DFT results

Formula; System; Method; Remark; Result
bare amorphous InGaZnO4; "surface In atom (bonded to 4 O, and to Cl of the adsorbate; 1.2 Å below the adsorbate-free surface's top heavy atom) beside intact adsorbed TiCl4, coverage 0.86 per nm²"; r2SCAN ΔSCF on r2SCAN+rVV10 geometries; "its lab check passed, but had no case like this; one small patch, and a learned potential made the glass; its calibration, in a metal, may not carry over"; In 3d5/2 BE (vs. E_vac of the adsorbate-free surface, one-point calibration to experiment) 450.73 eV
hydroxylated bixbyite In2O3(111), with 3.4 bridging OH per nm²; "surface In atom (bonded to 5 O; 1.3 Å below the surface's top heavy atom; one of 3 alike)"; PBEsol ΔSCF on r2SCAN+rVV10 geometries; its calibration, in a metal, may not carry over; In 3d5/2 ionization potential (IP, relative to vacuum, aligned to one experimental line) 448.39 eV